First-principles data

With DFT-r2SCAN, we obtain for ThSiTe (I4/mmm) a shear modulus of 44 GPa and a Young's modulus of 111 GPa. With DFT-r2SCAN, we obtain for NaAlSiS4 (I-4) a shear modulus of 15.9 GPa and a Young's modulus of 40.5 GPa. Calculations on Li4PdCd3 (I4/mmm) with DFT-r2SCAN yield a shear modulus of 16 GPa and a Young's modulus of 43 GPa. Calculations on BaZr(AsO4)2 (C2/m) with DFT-r2SCAN yield a shear modulus of 33 GPa and a Young's modulus of 81 GPa. With DFT-r2SCAN, we obtain for Nb2Ni11Ga7 (P-3m1) a shear modulus of 55 GPa and a Young's modulus of 150 GPa. With DFT-r2SCAN, we obtain for ScTiAl3C4 (P63mc) a shear modulus of 143.5 GPa and a Young's modulus of 343 GPa. With DFT-r2SCAN, we obtain for CaIn2P2 (P63/mmc) a shear modulus of 40 GPa and a Young's modulus of 98 GPa. With DFT-r2SCAN, we obtain for zirconium oxide (P42/nmc) a shear modulus of 70.6 GPa and a Young's modulus of 188 GPa. Measurements on it find a Young's modulus of 210 GPa (tetragonal, ceramic, Y2O3-stabilised (Y-TZP)). Measurements on ZrO2 (monoclinic, P21/c) find a shear modulus of 96.3 GPa (polycrystal, 298 K).